According to r²SCAN, Cl substituting for S in a sheet of Cu2VS4 (1 in 16) has an a-axis lattice constant of 5.392 Å, a thickness d from the bottommost to the topmost atom of 2.655 Å, a mean dopant–neighbour distance over the 3 closest atoms of 2.450 Å and a relative change in area per atom of -0.223 %.
According to HSE, aluminum replacing zinc (AlZn) in triclinic ZnIn3AsTe4 (#1) (1 in 4) has a theoretical HOMO-LUMO gap of 0.000 eV.
According to MACE-MPA-0 (machine-learned potential), monoclinic Ti2GeO6 (#15) (remark: without LO-TO splitting) has a highest Γ-point phonon frequency of 916 cm^-1.
According to r²SCAN, the (11-20) surface plane of rhombohedral CsLuTe2 (#166) (8.8 Å film) has an ionization potential of 4.38 eV.